{"formula": "reaction 3 Ir(CH2CHCH2)3(g) + 5 SiH3N(CH3)2(g) → Ir3Si5(s) + 32/3 CH3CHCH2(g) + 5 HCN(g) + 21/2 H2(g)", "xc": "r²SCAN+rVV10//rev-vdW-DF2", "remark": "this method missed its lab check, putting depositions too far uphill", "ΔE_elec of reaction [eV]": 0.82, "Gibbs free energy change at 200 °C for gaseous reactants and products each at 1 bar [eV]": -13.43, "Gibbs free energy change at 300 °C for gaseous reactants and products each at 1 bar [eV]": -16.04, "Gibbs free energy change at 400 °C for gaseous reactants and products each at 1 bar [eV]": -18.65}